TaSiTe (P4/nmm)
functional: r2SCAN
V/N: 21.6 A^3/atom